{"formula": "otherwise adsorbate-free Si(001)-2×1 at +1.5% in-plane strain", "case": "reaction H* + H* → H2(g) (recombinative desorption) at neighbouring atoms of two dimers in one row (Si-H and Si-H), 2.44 nm² cell", "xc": "transition-state theory on HSE06-D3(BJ)//r2SCAN+rVV10", "remark": "r2SCAN+rVV10 missed its lab check on barriers; a bare dimer is flat rather than buckled in some state; on this stretched face a flat dimer may be lower", "log k (base 10, s⁻¹), 400 °C": -2.5, "log k (base 10, s⁻¹), 600 °C": 1.3, "log k (base 10, s⁻¹), 800 °C": 3.7, "log k (base 10, s⁻¹), 1000 °C": 5.3}
{"formula": "CaHfO3 in the ilmenite (FeTiO3-type) structure", "case": "stress-free", "xc": "DFT-LDA", "remark": "not checked against measurements; the ilmenite-type cell's phonons weren't tested", "energy relative to perovskite [meV per formula unit]": 164.9}
{"formula": "beta-silicon nitride", "case": "H_i–Mg_Si complex, charge 0, Cs symmetry, local vibrational mode: the 2nd highest of 3 found about its light atoms, a bend or wag of H across its bond to N", "xc": "r2SCAN meta-GGA", "remark": "may lie within the host's longitudinal optical band", "harmonic ¹⁴N → ¹⁵N isotope shift for an N atom 1.03 Å from the defect H atom [cm⁻¹]": -6.5}
{"formula": "amorphous In-Ga-Zn oxide (In:Ga:Zn = 3:1:1)", "case": "O atom (bonded to 3 In and 1 Zn; 3.12 Å from the defect) at an O vacancy holding one H (charge -1; as H on metal; the missing O was bonded to 3 In; nearest metals In at 1.8 Å, In at 1.9 Å, In at 2.1 Å, Ga at 3.5 Å and In at 3.7 Å)", "xc": "HSE06 on r2SCAN geometries", "remark": "such values missed their lab check; a learned potential made the glass; it may ionize in a larger cell; metals trap two of the electrons, and in HSE06 such forms are almost never as stable as charge +1", "nuclear quadrupole coupling constant C_Q of ¹⁷O [MHz]": -1.21}
{"formula": "bond scission in HN(CH3)2* giving N(CH3)2* + H* on Si-terminated tetragonal MoSi2(112) after adsorption of an additional 14.5 Si atoms nm⁻²", "case": "1.24 nm² cell", "xc": "RPBE//rev-vdW-DF2", "remark": "not checked against measurements; the surface itself rearranges; the layer rearranges into a higher form than its reference, and a lower one may exist; the layer is metastable", "reaction energy for separately adsorbed reactants and products [eV]": -0.89}
{"formula": "dissociative (e,2e) reaction of gas-phase Fe(O2CH)2 leading to neutral Fe(O2CH) and structurally rearranged O2CH⁺", "xc": "r2SCAN-D4//ωB97X-D3(BJ)", "remark": "not checked against measurements; a ground state's spin is unsure", "minimum energy thermochemically required for the reaction at 0 K [eV]": 12.42}
{"formula": "tetragonal PbZr0.5Ti0.5O3(001) thin film (space group P4mm) with platinum (001) top and bottom electrodes shorted together", "case": "17 cation planes thick, ending in (Zr,Ti)O2, ordered alloy, fcc Pt strained to fit the film, abrupt single-domain model, at the interface that the polarization points away from", "xc": "r2SCAN+rVV10", "remark": "not checked against measurements", "number of contacts from film O to electrode Pt, normalized by interface area [per nm²]": 12.6, "shortest distance from a film oxygen atom to an electrode platinum atom [Å]": 2.08, "mean separation of film O and electrode Pt atoms in contact across the interface [Å]": 2.08, "number of contacts from film Zr to electrode Pt, normalized by interface area [per nm²]": 12.6, "shortest distance from a film zirconium atom to an electrode platinum atom [Å]": 3.05, "mean separation of film Zr and electrode Pt atoms in contact across the interface [Å]": 3.05}
{"formula": "acac ligand loss from adsorbed Ir(acac)(CO) to give Ir(CO)* and acac* on Ir(211)", "case": "acac: acetylacetonate", "xc": "rev-vdW-DF2", "remark": "this method missed its lab check; the barrier may be too low, as DFT didn't follow the whole path", "transition-state energy relative to the adsorbed reactant [eV]": 0.40}
{"formula": "bare Ru(10-10)", "case": "butanethiol adsorbed, 0.92 nm² cell", "xc": "r2SCAN+rVV10", "remark": "r2SCAN+rVV10's magnetism here may be an artefact", "adsorption energy for molecular (undissociated) adsorption, negative if favorable [eV]": -2.30}
{"formula": "monoclinic hafnium oxide", "case": "point defect Ru_Hf, charge +1, spin 3/2, about C1 symmetry, nucleus: O with 1 Ru at 2.06 Å and 3 Hf at 2.20 to 2.43 Å, 2.06 Å from the atom with the most spin", "xc": "PBEsol on HSE06 geometries", "isotropic ¹⁷O hyperfine constant A_iso [MHz]": -2.73, "uniaxial hyperfine constant b of the oxygen-17 nucleus (A∥ = a + 2b) [MHz]": 3.17, "¹⁷O quadrupole coupling constant [MHz]": -3.24, "net spin within the atom's Voronoi cell [electrons]": 0.116}
{"formula": "reaction CNH* → NH* + C* on Al-terminated θ-CuAl2(001)", "xc": "harmonic transition-state theory on r2SCAN+rVV10//rev-vdW-DF2", "remark": "the same calculation in rev-vdW-DF2 missed its lab check on barriers", "log10(k_1/s⁻¹), forward step, T = 200 °C": 2.6, "log10(k_1/s⁻¹), forward step, T = 300 °C": 4.4, "log10(k_1/s⁻¹), forward step, T = 400 °C": 5.8, "log10 k_b (s⁻¹ per site, unit coverages) at 300 °C": -8.7}
{"formula": "wurtzite gallium nitride", "case": "point defect Pd_Ga", "xc": "r2SCAN meta-GGA", "minimum Pd–N interatomic distance in charge state +2 [Å]": 1.99, "off-centre displacement of the Pd atom at charge +2 [Å]": 0.05, "minimum Pd–N interatomic distance in charge state +1 [Å]": 2.03, "off-centre displacement of the Pd atom at charge +1 [Å]": 0.02, "minimum Pd–N interatomic distance in charge state 0 [Å]": 2.09, "off-centre displacement of the Pd atom at charge 0 [Å]": 0.02}
{"formula": "amorphous Ga-Zn-O with Ga:Zn = 5:1", "case": "O atom (bonded to 3 Ga at 1.86 to 1.92 Å) (the highest in coupling of 3 such), defect-free, quenched sample 2", "xc": "HSE06 on r2SCAN geometries", "remark": "such values missed their lab check; a learned potential made the glass", "nuclear quadrupole coupling constant C_Q of ¹⁷O [MHz]": 6.35}
{"formula": "gaseous AlCl(PH3)", "case": "name: chloro(phosphine)aluminium", "xc": "PBE0-D3(BJ)//ωB97X-D3(BJ)", "remark": "not checked against measurements", "vertical IE [eV]": 8.25, "adiabatic ionisation potential (AIP) [eV]": 7.43, "EA_ad [eV]": 0.40, "VDE of the anion [eV]": 0.69}
{"formula": "gaseous SnCl4(C2H4)", "xc": "PBE0-D3(BJ)", "μ [D]": 0.77, "ε_HOMO [eV]": -8.10, "theoretical HOMO–LUMO gap [eV]": 4.98, "zero-point vibrational energy (ZPVE) [kJ mol⁻¹]": 149.8, "entropy at 298 K and standard pressure [J/(mol K)]": 477, "wavenumber of the strongest IR-active mode in the harmonic approximation [cm⁻¹]": 400}
{"formula": "AlN(10-10), with one NH2 on each top Al and one H on each top N", "case": "band of the twist of NH2 bonded to Al and Hf (mixed with the wag of NH2 bonded to Al and Hf; one mode per cell) at the reacting site after the step N-H* + Hf(NMe2)4 → N-Hf(NMe2)3* + HNMe2, 0.9 nm² cell", "xc": "rev-vdW-DF2", "remark": "the product may have lower forms", "harm. freq. [cm⁻¹]": 887}
{"formula": "polar orthorhombic HfO2 whose cation sites are 6.25% Y and 3.12% Si, with 1.56% of the O sites vacant to compensate", "case": "stress-free, one quasi-random Hf29Y2SiO63 cell, uniform polarization reversal with the polar and spacer layers swapping roles", "xc": "DFT-LDA", "remark": "not checked against measurements; includes an atom's hop to another site", "energy of the polarization-reversed state with respect to the starting state, for a fixed dopant arrangement [meV per formula unit]": 22.9, "half the switched polarization along c [μC cm⁻²]": 47.3}
{"formula": "underdense amorphous InGaZnO4 of density 5.53 g/cm³", "case": "metal with a share of the trapped electrons at an O vacancy holding one H (charge -1; with two electrons trapped on metals)", "xc": "HSE06 on r2SCAN geometries", "remark": "such values missed their lab check, which had only other elements; a learned potential made the glass; some sites may ionize in a larger cell; some sites aren't minima in HSE06; some sites include a lasting rearrangement of the glass; most sites are probably less stable than at charge +1", "¹¹⁵In NMR quadrupolar coupling magnitude abs(C_Q), averaged over 26 In sites [MHz]": 354, "¹¹⁵In quadrupole coupling e²qQ/h (C_Q), smallest magnitude among 26 sites occupied by In [MHz]": 181, "max abs(C_Q) for ¹¹⁵In over 26 sites where that atom is In [MHz]": 594, "spread (1 s.d.) in the absolute value of the nuclear quadrupole coupling constant C_Q of ¹¹⁵In among 26 sites where the atom is indium [MHz]": 118, "average magnitude of C_Q = e²qQ/h for ¹¹⁵In over the 10 sites with In–O coordination number 3 [MHz]": 388, "average magnitude of C_Q = e²qQ/h for ¹¹⁵In over the 11 sites with In–O coordination number 4 [MHz]": 296}
{"formula": "a single Cu adatom at a B step (with a triangular microfacet), with Ti in every second site of its edge, of Cu(111)", "xc": "transition-state theory on PBEsol", "remark": "the same calculation in r2SCAN+rVV10 missed its lab check on barriers; the added element's arrangement is assumed; only a scale, as the barrier is under 3 kT", "intralayer hop rate per path on the terrace, 25 °C [s⁻¹]": 2.3e+11, "intralayer hop rate per path on the terrace, 100 °C [s⁻¹]": 3.6e+11, "intralayer hop rate per path on the terrace, 250 °C [s⁻¹]": 5.9e+11, "intralayer hop rate per path on the terrace, 400 °C [s⁻¹]": 7.8e+11}
{"formula": "the reaction Al(N(CH3)2)2F* → Al(N(CH3)2)F* + N(CH3)2* on Al/Rh-terminated RhAl(110)", "xc": "harmonic transition-state theory on optB88-vdW//rev-vdW-DF2", "remark": "the same calculation in rev-vdW-DF2 missed its lab check on barriers", "log10(k_1/s⁻¹), forward step, T = 200 °C": 5.9, "log10(k_1/s⁻¹), forward step, T = 300 °C": 7.2, "log10(k_1/s⁻¹), forward step, T = 400 °C": 8.2, "log10 k_b (s⁻¹ per site, unit coverages) at 300 °C": 9.3, "log10 of the reactive sticking coefficient at 300 °C": 0.0}
{"formula": "RhSi", "sg": "Pnma", "case": "(011) surface, outer planes as cut: Rh2/Rh2/Si2/Si2 at depths of 0.0/0.3/1.0/2.1 Å, axes: 5.6 × 3.1 × 6.4 Å", "xc": "optB88-vdW//rev-vdW-DF2", "remark": "not checked against measurements", "WF [eV]": 4.96}
{"formula": "Zr2Cd", "sg": "I4/mmm, No. 139", "case": "r2SCAN structure", "xc": "r2SCAN + SOC", "areal ballistic conductance for transport normal to the (001) plane [×10¹⁵ S/m²]": 0.438, "areal ballistic conductance for transport normal to the (100) plane [×10¹⁵ S/m²]": 0.598, "areal ballistic conductance for transport normal to the (110) plane [×10¹⁵ S/m²]": 0.623, "areal ballistic conductance for transport normal to the (101) plane [×10¹⁵ S/m²]": 0.597, "areal ballistic conductance for transport normal to the (111) plane [×10¹⁵ S/m²]": 0.624}
{"formula": "gas-phase dissociative ionization e⁻ + SnCl4(thf) → SnCl3(thf) + Cl⁺ + 2 e⁻", "case": "thf: tetrahydrofuran", "xc": "PBE0-D3(BJ)//ωB97X-D3(BJ)", "remark": "not checked against measurements", "minimum energy thermochemically required for the reaction at 0 K [eV]": 16.34}
{"formula": "the reaction Al(N(CH3)2)2* + TiCl4* → Al(N(CH3)2)2Cl* + TiCl3* on Al-terminated Al3Ti(110)", "xc": "harmonic transition-state theory on rev-vdW-DF2", "remark": "this method missed its lab check on barriers", "log10 of the forward rate constant in site⁻¹ s⁻¹ at 200 °C and unit coverages": 5.2, "log10 of the forward rate constant in site⁻¹ s⁻¹ at 300 °C and unit coverages": 6.5, "log10 of the forward rate constant in site⁻¹ s⁻¹ at 400 °C and unit coverages": 7.4, "log10 k_b (s⁻¹ per site, unit coverages) at 300 °C": 7.2}
{"formula": "a-InGaZnO (In:Ga:Zn = 1:3:2)", "case": "O atom (bonded to 1 In, 1 Ga and 1 Zn at 1.87 to 2.05 Å), defect-free, quenched sample 7", "xc": "LAK on r2SCAN geometries", "remark": "such values missed their lab check; a learned potential made the glass", "nuclear quadrupole coupling constant C_Q of ¹⁷O [MHz]": 3.27}
{"formula": "monolayer WSe2 on bilayer MoSe2 in the AbA BaB AbA stacking configuration", "case": "sites lettered from the bottom, anions in capitals, strained to a common lattice", "xc": "DFT-LDA", "remark": "not checked against measurements", "in-plane lattice parameter a [Å]": 3.247, "Δφ (electrostatic potential in vacuum, above minus below) [mV]": 44.9, "perpendicular 2D polarization P_⊥ (positive from bottom to top) [pC/m]": 0.398}
{"formula": "wurtzite AlN with In on 16.7% of the cation sites", "case": "(0001) film at +2% biaxial strain, one quasi-random Al40In8N48 cell, uniform polarization reversal through the layered hexagonal structure", "xc": "r2SCAN+rVV10", "average volume per cation in the transition-state structure [Å³]": 20.49, "c/a ratio in the transition-state geometry": 1.397, "theoretical energy gap (at the transition state) [eV]": 2.82}
{"formula": "gas-phase dissociative electron attachment e⁻ + MeCH=NH → CH3CNH⁻ + H", "case": "parent molecule: ethanimine", "xc": "B2GP-PLYP-D3(BJ)//ωB97X-D3(BJ)", "remark": "not checked against measurements", "minimum energy thermochemically required for the reaction at 0 K [eV]": 3.58}
{"formula": "Ag cluster with 4 atoms on Ag(111)", "case": "unreacted with the surface", "xc": "RPBE", "remark": "the same calculation in r2SCAN+rVV10 missed its lab check", "energy of the heaped or upright form less the flat-lying form [eV]": 0.20}
{"formula": "gas-phase formation of MoO2(HCOO)Cl and HCl from MoO2Cl2 and HCOOH by protonolysis", "xc": "PBE0-D3(BJ)//ωB97X-D3(BJ)", "remark": "the same calculation in ωB97M-V missed its lab check on activation energies; the saddle lies below the separated products", "enthalpic barrier at 298 K from infinitely separated reactants along the singlet reaction path [kJ mol⁻¹]": 22.3}
{"formula": "sodium–phosphorus neutral-atom pair in isolation", "case": "lowest electronic state found, classical scattering by the repulsive part of the potential, P striking Na at rest, by laboratory energy", "xc": "scalar-relativistic r2SCAN", "remark": "not checked against measurements", "nuclear contribution to the stopping cross section at 235 eV [eV Å²]": 275, "nuclear contribution to the stopping cross section at 704 eV [eV Å²]": 462, "nuclear contribution to the stopping cross section at 2347 eV [eV Å²]": 680, "nuclear contribution to the stopping cross section at 7042 eV [eV Å²]": 805}
{"formula": "alpha-Al2O3", "sg": "R-3c", "case": "Mg on Al's site, charge 0, spin 1/2, about C1 symmetry, nucleus: Al with 6 O at 1.85 to 1.95 Å, 1.94 Å from the atom with the most spin", "xc": "HSE06 hybrid DFT", "remark": "the isotropic part lacks core polarization", "a_iso(²⁷Al) [MHz]": -14.8, "axial hyperfine coupling constant b of ²⁷Al with A∥ = a + 2b [MHz]": 0.94}